DFT results

gas-phase addition W((CH3)3CN)2(N(CH3)2)2 + H2 → WH((CH3)3CNH)((CH3)3CN)(N(CH3)2)2 | ωB97M-V//ωB97X-D3(BJ) | transmission coefficient κ (Eckart tunneling, highest TS, 100 °C) 13 | transmission coefficient κ (Eckart tunneling, highest TS, 200 °C) 3.7 | transmission coefficient κ (Eckart tunneling, highest TS, 300 °C) 2.3 | transmission coefficient κ (Eckart tunneling, highest TS, 400 °C) 1.8